Formula; Symmetry; Functional; Remark; Formation energy [eV per atom]
La3SiC2O9F3; Amm2; SevenNet-l3i5 (machine-learned potential); -; -2.85
CdTaNbO6; Cm; MS-PBEl; -; -2.35
monoclinic In5GaP2Sb4; Cm, monoclinic; SCAN; doubtful: it includes the strain energy of another functional's geometry; -0.18
trigonal Ge2Bi2S5; P-3m1, trigonal; r2SCAN+rVV10; -; -0.36